Compound	Space group	Functional	Remark	ΔE_mix vs. Pm3̄m RuGa and Pm3̄m NiGa [meV atom⁻¹]
Ni2RuGa3	P-3m1	PBEsol	doubtful: the cell and its end members may not have kept one structure	17.80